First-principles data

When the (11-20) facet of intermetallic ZrCuSn [P-6m2] (slab thickness = 4.4 Å) is calculated with vdW-DF2 (remark: doubtful: it includes the strain energy of another functional's geometry), the surface energy per unit area is 0.9 J m⁻².